First-principles data

At the DFT (LDA) level, SnSSe (P63mc) (under biaxial strain of +1.6% in the (0001) plane) shows a mean atomic volume of 23.3 Å³ per atom.
At the DFT (PBEsol) level, MnFeCoNi5 (Pmm2) shows a lattice parameter a of 3.478 Å, a lattice parameter b of 3.525 Å, a length of lattice vector c of 6.979 Å, a mass per unit volume of 8.987 g/cm³ and an average distance from each atom to its closest neighbor of 2.451 Å.
At the DFT (r2SCAN) level, Hf3WO8 (P-4m2) shows a N(E) within ~0.4 eV of EF of 0.298 states/eV per atom.
At the WC level, NaLi2 (Fd-3m) (under 2.5 GPa pressure) shows a mean atomic volume of 22.4 Å³ per atom.
At the rev-vdW-DF2 level, AlB5N6 (Pm) shows a mean atomic volume of 9.2 Å³ per atom.
At the PBE+U level, Li4Co3TeO8 (R-3m) shows a lattice parameter a of 6.105 Å and a length of lattice vector c of 14.53 Å.
At the DFT (PBEsol) level, Ti2N2O (Cmc21) shows a G_Hill of 27.99 GPa, a Young's modulus (Voigt–Reuss–Hill average) of 77.05 GPa, a Poisson's ratio from the Hill-averaged bulk and shear moduli of 0.377, a longitudinal wave speed cL in a polycrystal of 7.037 km/s and a S-wave velocity of the polycrystalline material of 3.132 km/s.
According to MACE-MPA-0 (machine-learned potential), Ge3C (P3m1) has a G_Hill of 39.71 GPa, a Young's modulus (Voigt–Reuss–Hill average) of 105.8 GPa, an elastic tensor component C11 of 147.8 GPa, an elastic tensor component C12 of 80.02 GPa, an elastic tensor component C13 of 71.66 GPa and an elastic tensor component C33 of 210.1 GPa.
According to DFT (PBE), NaCuI2 (P4/mmm) has an incompressibility of 26 GPa.
At the DFT (PBE) level, HfZr2TiSe8 (P-42m) shows a mean atomic volume of 23.6 Å³ per atom.
According to LAK, Sr2NbSnO6 (P4/mmm) has a N(E) within ~0.2 eV of EF of 0.347 states/eV per atom.
According to DFT (PBEsol), Pt3Ag (Cmmm) has a largest Pt–ligand distance in the first coordination shell of 2.794 Å.
According to optB88-vdW, Nb3Sb (Pm-3n) (-2% biaxial strain in the (111) plane) has a N(E) within ~0.2 eV of EF of 0.591 states/eV per atom.
At the DFT (PBEsol) level, PbSi5C5Sn (Cm) shows a mass per unit volume of 5.010 g/cm³, an average distance from each atom to its closest neighbor of 1.956 Å, a lattice parameter a of 12.03 Å, a lattice parameter b of 3.171 Å, a length of lattice vector c of 9.149 Å and a cell angle beta (conventional cell) of 90.98 deg.
According to hybrid DFT (HSE06), a sheet of CrBr3 (chromic bromide) has an ionization energy of 7.63 eV.
At the DFT (PBE) level, Ce2SbO2 (I4/mmm) shows a magnetic moment per atom of 0.19 μB/atom.